r²SCAN+rVV10 shifted to the HSE06 gap gives C12H9CdCl2N3 [P-1] a threshold energy for direct absorption of 1 per micrometer of 3.43 eV, a computed excess of the optical onset over the energy gap of 0.00 eV, a threshold energy for direct absorption of 10 per micrometer of 3.44 eV, an absorption coefficient at 589 nm from direct transitions of 0.00 per μm and a η_max of an ideal 0.5 μm thick solar cell (direct transitions only) of 1.6 %.
r²SCAN+U shifted to the HSE06 gap predicts that K2BaFeO4 [I-4] has a threshold energy for direct absorption of 1 per micrometer of 3.15 eV, a computed excess of the optical onset over the energy gap of 0.06 eV, a threshold energy for direct absorption of 10 per micrometer of 3.26 eV, an absorption coefficient at 589 nm from direct transitions of 0.00 per μm and a η_max of an ideal 0.5 μm thick solar cell (direct transitions only) of 3.1 %.
r²SCAN shifted to the HSE06 gap gives trippkeite (copper(II) metaarsenite) a threshold energy for direct absorption of 1 per micrometer of 3.87 eV, a computed excess of the optical onset over the energy gap of 0.32 eV, a threshold energy for direct absorption of 10 per micrometer of 3.92 eV, an absorption coefficient at 589 nm from direct transitions of 0.00 per μm and a η_max of an ideal 0.5 μm thick solar cell (direct transitions only) of 0.1 %.
r²SCAN+rVV10 shifted to the HSE06 gap predicts that C7H12O10PbS [P-1] has a threshold energy for direct absorption of 1 per micrometer of 4.49 eV, a computed excess of the optical onset over the energy gap of 0.17 eV, a threshold energy for direct absorption of 10 per micrometer of 4.58 eV, an absorption coefficient at 589 nm from direct transitions of 0.00 per μm and a η_max of an ideal 0.5 μm thick solar cell (direct transitions only) of 0.0 %.